| Crystal | System | Theory | Remark | Core-level Pd 3d5/2 binding energy (from the Fermi level, calibrated to one measured line) [eV] | Core-level Pd 3d5/2 binding-energy shift (relative to the substrate's own line) [eV] |
|---|---|---|---|---|---|
| pristine palladium (111) substrate | surface Pd atom (bonded to 9 Pd, and to Br of the adsorbate; level with the adsorbate-free surface's top heavy atom; one of 3 alike) beside reacted HBr (split into Br (on Pd) and H (on Pd)), adsorbed at a surface density of 0.95 × 10¹⁴ per cm² | RPBE ΔSCF on r²SCAN+rVV10 geometries | other products may be lower | 335.06 | -0.03 |